formula  case  functional  remark  Q_Bader (mean) of added Br bound to 2 Hf [e]  d(Br-Hf), mean for added Br bonded to 2 Hf [angstrom]
restructured bare (001) surface of monoclinic HfO2 following exchange of 2.8 oxygen atoms per nm² for 2 Br apiece  1.05 nm² cell  r2SCAN+rVV10  a rebuilt layer, which a real surface needn't reach  -0.64  2.739